When oxygen vacancy in amorphous In–Al–O (In:Al = 2:1) (site-averaged value) is calculated with DD-PBE0 (remark: a learned potential made the glass; not checked against measurements; in r2SCAN it would probably ionise first at most sites; a larger cell would probably lower r2SCAN's barrier at most sites), the minimum activation energy for a single vacancy jump, charge state 0 is 1.60 eV.